Compound & Symmetry & Case & Method & Remark & Result \\
\hline
non-crystalline HfO2 carrying 6.7 fluorine atoms per nm² of surface & - & F atom (in ClF; bonded to Cl, and to Hf of the surface) of reacted ClF3 (split into ClF2 (on Hf) and F (on Hf)), areal coverage of 0.84 per square nanometer & PBEsol ΔSCF on r2SCAN+rVV10 geometries & its lab check passed, but had no case like this; one small patch, and a learned potential made the glass; the surface is metastable, as it has a lower form; other products may be lower; less sure, as electrons probably drifted into a level that the hole pulls down & EB(F 1s) (adsorbate-free surface E_vac = 0, calibrated to one experimental line) 690.96 eV \\
reaction SiH3N(CH3)2* → SiH2N(CH3)2* + H* on Si-terminated MnP-type RhSi(011) (axes b < a < c) precovered with 3.8 CH2CHCH2 per nm² & - & cell cross-section 1.58 nm^2 & harmonic transition-state theory on optB88-vdW//rev-vdW-DF2 & the same calculation in rev-vdW-DF2 missed its lab check on clean surfaces' barriers; the layer has a lower arrangement that the search missed; the layer rearranges into a higher form than its reference, and a lower one may exist; any barrier to entering the layer is left out; may be too fast, as any rise to the separated fragments isn't counted & log10 of the reactive sticking coefficient at 300 °C, neglecting site blocking by the layer -0.2 \\
unsupported 6-cation-layer Hf0.5Zr0.5O2 (001) slab cleaved from the antipolar Pbca phase & - & indexed on a 10.0 × 5.2 × 5.1 Å cell, Hf and Zr in alternate planes, bare, doped with 1 La for Hf and 1 interstitial H per 53 Å² cell, dopants in the middle layers & LDA on r2SCAN+rVV10 geometries & not checked against measurements; includes a rearrangement of a face & E_sol (from H2O and hexagonal La2O3, releasing m-HfO2) 0.138 eV per La; absolute change on doping in the vacuum-level difference between the two faces 0.17 eV \\
OH/H-terminated Ge(100)-(2×1) (one of each per dimer, all OH on one side of the row) & - & etch step (*Ge)2(*GeH)Ge(OH) + H2O(g) + H2O(g) → (*Ge)2Ge(OH)2 + *GeH2 + H2O(g) (H2O breaking the Ge-Ge dimer bond, with a second H2O as the proton's relay), Ge site (starting bonds O 1.80, Ge 2.44, Ge 2.45, Ge 2.51 Å) whose 2.51 Å bond is broken, cell area 1.28 nm² & HSE06-D3(BJ)//r2SCAN+rVV10 with a ωB97M-V cluster correction & r2SCAN+rVV10 missed its lab check on barriers; a higher saddle may lie on the way; the saddle covers only part of the step & Ea (from the adsorbed state) 1.54 eV; transition-state energy relative to the separated reactants 0.23 eV; ΔE‡_rev (adsorbed products → TS) 0.95 eV \\
gaseous Hf(NEt2) & - & name: (diethylamido)hafnium & G0W0@ωB97X-D3(BJ)//ωB97X-D3(BJ) & not checked against measurements & IE of occupied level 7, numbered from the top with degenerate levels merged 12.8 eV; IE of occupied level 8, numbered from the top with degenerate levels merged 13.2 eV; IE of occupied level 9, numbered from the top with degenerate levels merged 13.6 eV; IE of occupied level 10, numbered from the top with degenerate levels merged 14.4 eV; IE of occupied level 11, numbered from the top with degenerate levels merged 14.6 eV; IE of occupied level 12, numbered from the top with degenerate levels merged 16.3 eV \\
Cl-terminated Si0.5Ge0.5(100)-(2×1) (one Cl per dimer atom) & - & Si atom (in H8NSi3; bonded to 2 H and N, and to Cl of the surface) of reacted trisilylamine (split into ClH8NSi3 (with Cl from the slab, with no bond to the surface) and H (on Ge)), areal coverage of 0.82 per square nanometer & r2SCAN+rVV10 & one random arrangement of the alloy; other products may be lower & internuclear distance of the silicon-hydrogen bond 1.48 Å; internuclear distance of the silicon-nitrogen bond 1.71 Å; Si–Cl bond length to the surface 2.07 Å; vertical distance above the highest heavy atom of the adsorbate-free surface 3.9 Å \\
CuAu-I ordered InGaAs2 & P-4m2 & Be on Ga's site next to S on As's site, In and Ga in alternate (001) planes (the real alloy is mostly random), charge 0, Cs symmetry, local vibrational mode: the highest of 3 & HSE06 at r2SCAN's lattice & - & harmonic frequency calculated in the 64-atom host supercell with one k-point 455 1/cm \\
α-Al2O3 & - & defect pair of a calcium-on-aluminum substitution and a fluorine-on-oxygen substitution, global-minimum configuration found for each charge state & r²SCAN & not checked against measurements & relaxation volume of the defect with charge 0 12.6 Å^3; dE_f/dε for biaxial strain in the (001) plane, tension positive, q = 0 -382 meV/%; strain derivative of the defect formation energy for uniaxial stress along [100] (tensile strain positive), charge state 0, minimum over defect orientations -152 meV/%; strain derivative of the defect formation energy for uniaxial stress along [100] (tensile strain positive), charge state 0, maximum over defect orientations -109 meV/% \\
aqueous oxidation of the Ge-Si bond of Ge(OH)-Si at a corner of a ten-atom cage cut from silicon and capped with H, as on a (111) face, with Si elsewhere (a cluster model of SiGe) by H2O2 & - & 3 extra explicit H2O, [etchant] = 1 M, multistep oxidation pathway & B3LYP-D4/C-PCM & this method missed its lab check; ωB97M-V's barriers for Ge and SiGe are far above those from measured etch rates & free energy difference at 25 °C between the two points that fix the ωB97M-V barrier (upper minus lower) 79.4 kJ/mol \\
Ni-Al compound NiAl & Pm-3m & Ru randomly substituted for Ni, Ni-site fraction 12%, overall site fraction 6.1/100 & r2SCAN on PBEsol geometries & - & N(EF) 0.43 states/(eV atom) \\
cubic Y2O3 & Ia-3 & Cl on O's site, net spin 1 μB at charge 0 and 2 μB at charge -1 & HISS & the host also self-traps holes; such values missed their lab check & Eem^vert (h⁺ capture, initial q = -1) 4.45 eV \\
Pd2Si (palladium silicide) & P-62m & silver-on-silicon substitution, most favorable crystallographically distinct site, rich conditions limited only by the pure elements or spontaneous vacancies, no other intermetallics or compounds included & optB86b-vdW on r2SCAN geometries & not checked against measurements & solution energy of Ag under Pd-rich conditions, relative to bulk Ag -0.06 eV; solution energy of Ag under Si-rich conditions, relative to bulk Ag 1.96 eV \\
the gas-phase ligand exchange Co(CH2CHCH2)(CO)3 + BCl3 → CoCl(CO)3 + BCl2CH2CHCH2 & - & - & PW6B95-D3(BJ)//ωB97X-D3(BJ) (ωB97X-V for some structures) & not checked against measurements; part of the path wasn't followed, so the barrier may be higher & enthalpy change at 298 K from the separated reactants to the singlet activated complex of step 2 of 2 5.7 kJ/mol \\
LiRh3 & Imm2 & - & TASK & not checked against measurements & AFS (sum of spin-up and spin-down) 47.4 Å⁻²; ⟨vF⟩ 6.12 ×10⁵ m/s; N(EF) 0.759 states/(eV atom) \\
otherwise H-covered Si(110) & - & band of the umbrella of SiH3 bonded to Ge (mixed with the umbrella of SiH3 bonded to Si; one mode per cell) at the reacting site after the step Si2H6(g) → SiH3* + SiH3* (at two bonded surface atoms (bare Si and bare Ge)), 1.3 nm² cell & GGA-PBEsol & the product may have lower forms & harmonic wavenumber 796 1/cm \\
atomic I adsorbed on Si-terminated Mo3Si(110) precovered with 11.8 Si per nm² & - & 1.35 nm² cell & rev-vdW-DF2 & the surface itself rearranges & net Bader charge of the adsorbate -0.43 e; ΔΦ (after minus before adsorption) 0.18 eV; wavenumber of the stiffest harmonic adsorbate mode 133 1/cm \\
α-AlF3(01-12) at its fivefold site & - & ligand transfer F* + SOCl2 → Cl* + SOFCl, which hands Cl to a top Al atom (originally bonded to 5 F), 1.92 nm² cell & HSE06-D3(BJ)//r2SCAN+rVV10 & r2SCAN+rVV10 missed its lab check on barriers; a higher saddle may lie on the way; a lower path may exist; the barrier may be largely the molecule's release from another site & Ea from the adsorbed state 1.75 eV; transition-state energy relative to the separated reactants 0.29 eV; barrier for the reverse step, starting from the adsorbed products 0.20 eV \\
the reaction TiCl4* → TiCl3* + Cl* on Al-terminated Al3Ti(110) precovered with 5.7 C2H5 per nm² & - & 1.4 nm² cell & optB88-vdW//rev-vdW-DF2 & the same calculation in rev-vdW-DF2 missed its lab check on clean surfaces' barriers; the program warned about an electronic state; the layer rearranges into a higher form than its reference, and a lower one may exist; only an estimate, as no saddle converged & Ea from the adsorbed reactant 1.32 eV; apparent activation barrier, referenced to the gas-phase reactant 0.79 eV \\
Pd adatom on Os(0001) & - & - & GGA-PBEsol & the same calculation in r2SCAN+rVV10 missed its lab check on metal adatoms & ΔE_ads from the free atom (negative = exothermic) -4.404 eV \\
amorphous oxide of In and Ga in the atomic ratio 1:2 & - & Ga atom (bonded to 6 O at 1.91 to 2.17 Å), undefected host, quenched structure no. 4 & HSE06 on r2SCAN geometries & such values missed their lab check; a learned potential made the glass & ⁷¹Ga NMR quadrupolar coupling parameter C_Q -6.3 MHz \\
Si3Ge (P-4m2) with a substitutional Te concentration of 3.8×10²⁰/cm³ (3.12% of Ge lattice sites) & - & neutral dopants arranged periodically in an ordered alloy, fixed undoped r2SCAN cell, without spin-orbit interaction & r²SCAN & not checked against measurements & EF − EC (rigid-band approximation, undoped host at the same electron concentration) 0.403 eV; N(EF) of the undoped host with rigid bands filled to the same electron concentration 4.2e+21 per eV per cm³ \\
amorphous InGaZnO_x (In/Ga/Zn molar ratio 1/2/1) & - & O atom (bonded to 3 In and 1 Ga; 3.74 Å from the defect) at an O vacancy holding two H (charge 0; as two H on metals; the missing O was bonded to 2 Ga and 1 Zn; nearest metals Zn at 1.7 Å, Ga at 1.9 Å, Ga at 2.1 Å, Ga at 3.1 Å and Zn at 3.3 Å) & HSE06 on r2SCAN geometries & such values missed their lab check; a learned potential made the glass & C_Q(¹⁷O) 1.71 MHz \\
the reaction MoOBr2* → MoOBr* + Br* on Mo/Si-terminated tetragonal MoSi2(110) & - & - & RPBE//rev-vdW-DF2 & - & Ea from the adsorbed reactant 0.50 eV \\
Zr & P63/mmc & F migration by the interstitial mechanism, in the fastest direction, nearly isotropic, under 1 bar of F2, as if the solution stayed dilute and no compound formed & PBEsol + harmonic transition-state theory on rescaled r2SCAN geometries and vibrations & not checked against measurements; beyond the dilute limit, so only a formal value & log10 P (permeability in atoms/m/s, T = 100 °C) 52.3; log10 P (permeability in atoms/m/s, T = 400 °C) 37.1; log10 P (permeability in atoms/m/s, T = 800 °C) 30.1 \\